Q: What does r2SCAN+SOC give for rhombohedral AuPd₂RhMg₄ (space group #166)?
A: The density of states within about 0.4 eV of the Fermi level is 0.349 states/eV per atom.

Task: estimate the PET-OMat-S (machine-learned potential) result for rhombohedral In₆Ag₃Au₃NiCu₂ (space group #146).
Answer: bulk modulus 77 GPa

Task: estimate the PBEsol result for the trigonal In₃Ir₂(0001) surface (space group #164) (slab thickness = 16.5 Å).
Answer: surface energy 1.1 J/m2

Task: estimate the LDA result for tetragonal CoV₂ (space group #140).
Answer: density of states within about 0.4 eV of the Fermi level 1.216 states/eV per atom

Q: What does PBEsol give for the rhombohedral Ir₂RuY₄(101̄1) surface (space group #166) (slab thickness = 8.1 Å)?
A: The surface energy is 1.5 J/m2.

Task: estimate the HSE06 result for the monoclinic Zn₂Pt₂Ti(110) surface (space group #12) (slab thickness = 9.8 Å).
Answer: theoretical band gap 0.0 eV

Q: What does HISS give for a Hg substitutional on Al in monoclinic AlZnTi₃ (space group #15) (1/6 substitution)?
A: The density of states within about 0.4 eV of the Fermi level is 0.628 states/eV per atom.

Task: estimate the r2SCAN result for tetragonal Pd₅Fe₄ (space group #139).
Answer: net magnetic moment 1.6 μB/atom

Q: What does r2SCAN+rVV10 give for a Mg substitutional on Ca (next to 8 Au, 4 Bi and 2 Ca) in hexagonal BiAu₃Ca₂ (space group #191) (25% Mg doping) (remark: doubtful)?
A: The density of states within about 0.4 eV of the Fermi level is 0.300 states/eV per atom.

Q: What does HSE06 give for a slab model of the (110) surface of AlCuPtMn (ca. 11 Å thick, outermost aluminum exchanged for gallium)?
A: The theoretical band gap is 0.0 eV.

Task: estimate the r2SCAN+SOC result for a W substitutional on Mo in triclinic MoV₂Se₆ (space group #2) (1/4 substitution) (remark: doubtful: it includes the strain energy of another functional's geometry).
Answer: substitution energy 0.5 eV

Task: estimate the PBEsol result for BaCaCoN2 (space group C2/m).
Answer: lattice constant a 11.97 Å, lattice constant b 4.903 Å, lattice constant c 8.163 Å and β of the conventional cell 130.3 °

Task: estimate the r2SCAN+D3(BJ)+SOC result for neutral interstitial Ta in orthorhombic MoWTaP₃ (space group #25) (48-atom supercell).
Answer: density of states within about 0.4 eV of the Fermi level 0.408 states/eV per atom

Task: estimate the PBEsol result for a neutral C vacancy in Ga3SiCN3 (space group Pm) (32-atom cell).
Answer: net spin moment of the cell 1.998 μB and largest spin moment on one atom 0.095 μB

Task: estimate the HSE06 result for tetragonal Ga₂AgAsSe₂ (space group #119).
Answer: theoretical smallest direct gap 0.904 eV

Q: What does HSE06 give for the trigonal ThNa₂As₂(101̄1) surface (space group #164) (slab thickness = 10.3 Å)?
A: The mean distance to the nearest neighbour is 2.808 Å, the distance between the film's outermost nuclei is 9.603 Å and the shortest distance between two atoms is 2.682 Å.

Task: estimate the r2SCAN+rVV10 result for the neutral F interstitial in monoclinic Bi₃SbSe₃Te₃ (space group #8) (30-atom supercell) (remark: doubtful: the moment doesn't fit the electron count, so bands are partly filled on this k-mesh).
Answer: net spin moment of the cell 0.556 μB and largest spin moment on one atom 0.084 μB

Task: estimate the HSE12s+SOC result for the orthorhombic GaIn₄P₄Sb(100) surface (space group #44) (slab thickness = 8.4 Å).
Answer: electron affinity 3.8 eV

Q: What does PET-MAD-S 1.6 (machine-learned potential) give for a neutral Ge vacancy in cubic Cu₇Ge (space group #225) (32-atom simulation cell, Ge-rich chemical potentials)?
A: The formation energy is 0.9 eV.

Task: estimate the SCAN+rVV10 result for the neutral H interstitial in orthorhombic Zr₄C₃O (space group #65) (32-atom supercell).
Answer: density of states within about 0.4 eV of the Fermi level 0.238 states/eV per atom

Task: estimate the LDA result for a Si substitutional on Sb (site 5 of 6) in monoclinic GaInSb₂ (space group #6) (1/12 substitution) (remark: doubtful: it includes the strain energy of another functional's geometry).
Answer: substitution energy 0.8 eV

Q: What does PBEsol give for the neutral H interstitial in monoclinic Zn₃Cd₃S₂Se₄ (space group #6) (supercell size: 24 atoms, reference: pure elements)?
A: The formation energy is 1.9 eV.

Q: What does PBEsol give for a Mn substitutional on Ru in tetragonal ZnIr₃Ru₂ (space group #123) (25% Mn doping)?
A: The density of states within about 0.4 eV of the Fermi level is 0.804 states/eV per atom, the spin polarisation near the Fermi level is 8.63 %, the net spin moment of the cell is 1.288 μB and the largest spin moment on one atom is 1.833 μB.

Task: estimate the PBEsol+DMFT result for the trigonal GaNiTlF₆(112̄0) surface (space group #149) (slab thickness = 7.8 Å).
Answer: theoretical band gap 5.6 eV

Q: What does r2SCAN-L give for a Zr substitutional on Ti in tetragonal magnesium orthotitanate (space group #91) (1/4 substitution)?
A: The theoretical widest gap near the Fermi level is 3.620 eV and the theoretical gap between filled and empty levels is 3.620 eV.

Task: estimate the HSE06 result for a Bi substitutional on Ti in δ′-dititanium nitride (1/20 substitution).
Answer: density of states within about 0.4 eV of the Fermi level 0.373 states/eV per atom

Task: estimate the PBEsol result for a neutral Be-on-Si antisite in Be2Y2SiO7 (space group P-421m) (48-atom cell, from the pure elements).
Answer: formation energy 6.4 eV

Task: estimate the HSE06 result for triclinic strontium metasilicate (space group #2).
Answer: theoretical widest gap near the Fermi level 6.191 eV and theoretical gap between filled and empty levels 6.191 eV

Q: What does r2SCAN give for the tetragonal PtFe₃(100) surface (space group #139) (slab thickness = 3.7 Å)?
A: The work function is 4.5 eV.

Q: What does HSE06 give for the trigonal Al₂MnMo₃C₂(112̄0) surface (space group #156) (slab thickness = 4.4 Å)?
A: The density of states within about 0.2 eV of the Fermi level is 0.308 states/eV per atom, the spin polarisation near the Fermi level is -11.91 % and the largest spin moment on one atom is 3.387 μB.

Task: estimate the HSE06 result for the cubic VKCl₆(110) surface (space group #216) (slab thickness = 6.8 Å).
Answer: theoretical band gap 2.1 eV

Q: What does optB86b-vdW give for the monoclinic Al₂Cu₂Ni(010) surface (space group #8) (slab thickness = 7.1 Å) (remark: doubtful: it includes the strain energy of another functional's geometry)?
A: The surface energy is 1.9 J/m2.